Q: What does DFT-r2SCAN give for Zr2TiRh2In3 (space group Amm2)?
A: The ε′(633 nm) is -2.0 and the ε″(633 nm) is 24.

Q: What does DFT-r2SCAN give for CaPtSi2 (space group Cmcm)?
A: The ε′(633 nm) is 0.15 and the ε″(633 nm) is 14.

Task: estimate the DFT-r2SCAN result for Ca3Ga2Al4 (space group C2/m).
Answer: ε′(633 nm) 1.2 and ε″(633 nm) 25

Task: estimate the DFT-r2SCAN result for CaMg8Al4 (space group I4/mmm).
Answer: ε′(633 nm) -26 and ε″(633 nm) 22